Computed values

r²SCAN gives a (01-12) slab of NiCuO2 (R-3m) a WF of 5.35 eV. GGA-PBEsol gives MgYF5 (C2/c) a net spin moment of 0.00 μB per atom. r2SCAN+U+rVV10 predicts that Mo2V2Ni6O17 (R32) has a net spin moment of 0.00 μB per atom. derived from HSE06, and from the study of a defect (r2SCAN, against HSE06's band edges, with one trapped carrier's self-interaction removed), and from the study of a defect (r2SCAN, against HSE06's band edges) gives interstitial H in tetragonal spinel TiZn2O4 a ΔEf(H⁺) for EF at the donor level of hydrogen of 2.02 eV.